Calculated properties

Zr12MnCoTe4 in P-62m, biaxial ε∥ = +3%, (0001) plane by LDA => strain normal to the (0001) plane -2.274 %
In6SbAs2P3 in P31m, +2% biaxial strain in the (0001) plane by PBE => strain normal to the (0001) plane -0.977 %
Y2NiAlO6 in R-3, biaxial ε∥ = +1%, (0001) plane by PBEsol => strain normal to the (0001) plane -0.762 %
24R-silicon carbide, biaxial ε∥ = +2.4%, (0001) plane by LDA => strain normal to the (0001) plane -0.484 %
wurtzite beryllium oxide in P63mc, biaxial ε∥ = +2.4%, (0001) plane by PBE => strain normal to the (0001) plane -0.885 %
Cd3Hg3S5Se in P3m1, biaxial ε∥ = -2%, (0001) plane by r2SCAN => strain normal to the (0001) plane 1.881 %
W4SSe7 in P3m1, biaxial ε∥ = +2%, (0001) plane by PBE+D3(BJ) => strain normal to the (0001) plane -0.719 %
InAl5N6 in P3m1, -1.6% biaxial strain in the (0001) plane by LDA => strain normal to the (0001) plane 0.949 %
TiSeTe in P-3m1, biaxial ε∥ = -2%, (0001) plane by PBE+D3(BJ) => strain normal to the (0001) plane 2.324 %
MoRe3S4Te4 in R3m, biaxial ε∥ = +1.5%, (0001) plane by PBE => strain normal to the (0001) plane -1.176 %
Mo2SeTe3 in P3m1, biaxial ε∥ = -2.25%, (0001) plane by PBE+D3(BJ) => strain normal to the (0001) plane 1.024 %
AlNi in R-3m, biaxial ε∥ = +1.5%, (0001) plane by PBEsol => strain normal to the (0001) plane -0.793 %
Ti3Ta3Ru4Cu2 in P-3m1, biaxial ε∥ = -1.2%, (0001) plane by r2SCAN => strain normal to the (0001) plane 1.148 %
ScGe2SbTe5 in P3m1, biaxial ε∥ = +0.5%, (0001) plane by rev-vdW-DF2 => strain normal to the (0001) plane -0.388 %
InGaN2 in P3m1, -1.5% biaxial strain in the (0001) plane by LDA => strain normal to the (0001) plane 0.910 %
delafossite LaCuO2 in R-3m, biaxial ε∥ = -1.5%, (0001) plane by PBE => strain normal to the (0001) plane 1.125 %
CrNiSb in P-62m, +1% biaxial strain in the (0001) plane by PBEsol => strain normal to the (0001) plane -1.255 %
Ga2SeS in P3m1, biaxial ε∥ = -3%, (0001) plane by PBE+D3(BJ) => strain normal to the (0001) plane 1.567 %
Li2ZrTeO6 in R3, biaxial ε∥ = +1.6%, (0001) plane by PBE => strain normal to the (0001) plane -1.162 %
PbB2GeO6 in R-3, biaxial ε∥ = -3%, (0001) plane by PBEsol => strain normal to the (0001) plane 4.130 %
wurtzite cadmium telluride, biaxial ε∥ = -0.8%, (0001) plane by PBEsol => strain normal to the (0001) plane 0.629 %
HfZrVN3 in P3m1, -0.8% biaxial strain in the (0001) plane by r2SCAN (remark: doubtful) => strain normal to the (0001) plane 0.747 %
CuInI4 in P-3m1, biaxial ε∥ = +2.4%, (0001) plane by PBE+D3(BJ) => strain normal to the (0001) plane -2.500 %
WMoN2 in P3m1, -1% biaxial strain in the (0001) plane by PBE => strain normal to the (0001) plane 0.557 %